First-principles data

Compound; Symmetry; System; Functional; Onset of strong absorption (10 per μm) [eV]; Reflectance at 589 nm [%]; Refractive index at 589 nm; Extinction coefficient at 589 nm; Refractive index at 193 nm; Extinction coefficient at 193 nm
GeO3Zn ilmenite; -; -2.25% biaxial strain in the (11-20) plane; HSE06; 5.840; 9.581; 1.897; 0.000; 2.173; 0.225
BrHgI; Cmc21; -; r2SCAN; 3.299; 14.69; 2.243; 0.000; 1.593; 1.427